Simulation summary

| Formula | Space group | System | Theory | Remark | Result |
|---|---|---|---|---|---|
| (010)-oriented NiSi (Pnma axes, b shortest) with 28.3 oxygen atoms per square nanometer adsorbed on its previously bare surface | - | removal of one surface atom as NiO(g), 1.13 nm² cell | rev-vdW-DF2//r2SCAN+rVV10 | not checked against measurements; a rebuilt layer, which a real surface needn't reach; an upper bound; r2SCAN+rVV10's magnetism here may be an artefact; the starting surface has a lower form | E_removal (easiest site found, any ligands from the surface) 7.21 eV |
| reaction Si2Cl6* → 2 SiCl3* on Si-terminated IrSi(011) (axes b < a < c) precovered with 7.6 Si per nm² | - | 1.57 nm² cell | harmonic transition-state theory on RPBE//rev-vdW-DF2 | only an estimate, as no saddle converged; may be too fast, as any rise to the separated fragments isn't counted | log10 of the reactive sticking probability at 300 °C -20.5 |
| NiAl | Pm-3m | randomly placed P atoms on Al sites, 6.1 per 100 lattice sites, or 12% of the Al sites, atoms at rest, averaged over directions | LDA + Kubo-Greenwood on PBEsol geometries | - | ρ_res 22.4 μΩ-cm; ρ_res/c (c = defect concentration) 3.7 μΩ cm per % of sites |
| rutile SnO2 | - | Al_Sn–Al_Sn pair, charge -1, spin 1/2, about Cs symmetry, nucleus: O with 1 Al at 1.97 Å and 2 Sn at 2.07 to 2.08 Å, 2.79 Å from the atom with the most spin, mean of 2 alike | HSE06 hybrid DFT | - | ¹⁷O isotropic hyperfine coupling constant -4.20 MHz; anisotropic part b of the ¹⁷O hyperfine interaction (A∥ = a_iso + 2b) -4.13 MHz; C_Q(¹⁷O) 6.25 MHz; electric field gradient asymmetry parameter 0.17; site spin magnetisation (Voronoi-cell integration) 0.021 electrons; s-projected spin magnetization within the atom's PAW sphere 0.001 electrons |
| α-quartz SiO2 | - | Li_i–Zr_Si pair, net spin 1 μB at charge 0 and 0 μB at charge -1 | r2SCAN meta-GGA | such values missed their lab check | reorganisation energy λ for q = 0, starting at the q = -1 equilibrium geometry 3.37 eV |
| monoclinic HfO2 | P21/c | Ta_Hf–Sr_Hf pair, charge 0, spin 1/2, about C1 symmetry, nucleus: Hf with 7 O at 2.03 to 2.27 Å, 3.89 Å from the atom with the most spin | DD-PBE0 on HSE06 geometries | - | site spin magnetisation (Voronoi-cell integration) 0.006 electrons |
| gallium zinc oxide (amorphous, 5 Ga per 1 Zn) | - | Ga atom (bonded to 4 O; 3.77 Å from the defect) at interstitial H (charge +1; as a hydroxyl; nearest metals Ga at 2.4 Å, Ga at 2.5 Å, Ga at 2.7 Å, Ga at 3.1 Å and Ga at 3.4 Å) | HSE06 on r2SCAN geometries | such values missed their lab check; a learned potential made the glass; includes a lasting rearrangement of the glass | ⁷¹Ga quadrupole coupling constant (C_Q) 13.7 MHz |
| tin substituted for silicon at the (113) twin boundary in C54-structured TiSi2 | - | one solute atom per 0.72 nm², with a the shortest axis and c the longest | DFT (PBEsol) | not checked against measurements; the fracture surfaces are metastable | Rice-Wang change in work of separation per solute atom, solute at its most stable site on either fracture surface (negative if embrittling) -0.63 eV |
| Cu-decorated Σ9 (221)[1-10] symmetric tilt grain boundary in fcc Ir | - | substituting for Ir, 2.25 solute atoms per nm² | PBEsol with spin–orbit coupling + Landauer transport | the same calculation in r2SCAN missed its lab check on pure metals' clean boundaries; may not be converged | increase in resistance-area product over the clean boundary 0.034 fΩ m²; ASR (area-specific resistance) 0.706 fΩ m²; mean reflection coefficient for electrons 56.9 %; Landauer–Büttiker conductance per unit area 0.8063 ×10¹⁵ S/m² |
| amorphous phase of In-Ga-Zn-O with 3:2:1 cation stoichiometry | - | O atom (bonded to 2 In and 2 Zn; 3.40 Å from the defect) at an O vacancy holding one H (charge -1; as H on metal; the missing O was bonded to 2 In, 1 Ga and 1 Zn; nearest metals Ga at 2.1 Å, In at 2.1 Å, Zn at 2.5 Å, In at 2.5 Å and In at 3.6 Å) | LAK on r2SCAN geometries | such values missed their lab check; a learned potential made the glass; metals trap two of the electrons, and in HSE06 such forms are almost never as stable as charge +1; includes a lasting rearrangement of the glass | ¹⁷O NMR quadrupolar coupling parameter C_Q 1.92 MHz |
| aqueous [Fe(C2H8N2)3]³⁺ | - | octahedral, doublet, ligand bound by 6 amine N; ligand, in any protonation state: ethylenediamine | ωB97M-V/SMD//B3LYP-D4 with 12 explicit outer waters | - | total IAO charge on the outer water molecules 0.31 e |
| fcc Ni | - | vacancy-mediated tin diffusion on the nickel sublattice, path: the lowest for long-range travel | RPBE | this method missed its lab check | lowest principal value of the elastic dipole difference, saddle point minus orientation-averaged ground state (positive = expansive) -1.6 eV; middle principal value of the elastic dipole difference between the transition state and the orientational average of the ground state, positive for expansion 0.6 eV; ΔP_max, largest principal elastic dipole of the transition state after subtracting the orientation-averaged ground-state dipole (positive for dilatation of the crystal) 7.8 eV |